Computed values

r2SCAN gives Y$_2$Fe$_2$C [No. 166] a largest atomic moment of 2.18 μB, a magnetisation of 0.00 T, a size of the spin polarisation at Fermi level of 0.00 % and a lead of parallel spins over the best other order of -13 meV per magnetic atom.

r2SCAN predicts that La$_3$Th$_4$Ga$_3$ [No. 2] has a largest atomic moment of 0.03 μB, a magnetisation of 0.01 T and a size of the spin polarisation at Fermi level of 7 %.

r2SCAN gives SrTiInSi$_2$ [No. 129] (remark: the magnetic order is undecided) a largest atomic moment of 0.61 μB, a magnetisation of 0.00 T, a size of the spin polarisation at Fermi level of 0.00 % and a lead of parallel spins over the best other order of -3 meV per magnetic atom.

r2SCAN predicts that HfTa$_2$CoB$_3$ [No. 63] has a largest atomic moment of 1.03 μB, a magnetisation of 0.00 T, a size of the spin polarisation at Fermi level of 0.00 % and a lead of parallel spins over the best other order of -6 meV per magnetic atom.

r2SCAN gives La$_2$MnRuP$_2$O$_2$ [No. 115] (remark: the magnetic order is undecided) a largest atomic moment of 2.86 μB, a magnetisation of 0.18 T, a size of the spin polarisation at Fermi level of 27 % and a lead of parallel spins over the best other order of 0.0 meV per magnetic atom.

r2SCAN+U+rVV10 predicts that Fe$_7$O$_7$(OH)$_5$ [No. 8] (remark: the magnetic order is undecided) has a largest atomic moment of 4.02 μB, a magnetisation of 0.14 T and a lead of parallel spins over the best other order of -127 meV per magnetic atom.

r2SCAN gives Sc$_2$TiAl [No. 63] (remark: the magnetic order is undecided) a largest atomic moment of 1.12 μB, a magnetisation of 0.30 T, a size of the spin polarisation at Fermi level of 24 % and a lead of parallel spins over the best other order of 1 meV per magnetic atom.

r2SCAN predicts that FeRu2B [P-6m2] has a largest atomic moment of 3.16 μB, a magnetisation of 0.00 T, a size of the spin polarisation at Fermi level of 0.00 % and a lead of parallel spins over the best other order of -124 meV per magnetic atom.

r2SCAN+U gives Cd$_2$FeOsO$_6$ [No. 14] (remark: the magnetic order is undecided) a largest atomic moment of 3.97 μB and a magnetisation of 0.00 T.

r2SCAN predicts that FeInO$_3$ [No. 33] has a largest atomic moment of 3.74 μB, a magnetisation of 0.00 T and a lead of parallel spins over the best other order of -184 meV per magnetic atom.

r2SCAN predicts that Ba5Ta2W2O13 [Cmcm] has a largest atomic moment of 1.08 μB and a magnetisation of 0.00 T.

r2SCAN predicts that Au2RuO5 [P21/c] has a largest atomic moment of 0.78 μB, a magnetisation of 0.00 T, a size of the spin polarisation at Fermi level of 0.00 % and a lead of parallel spins over the best other order of -44 meV per magnetic atom.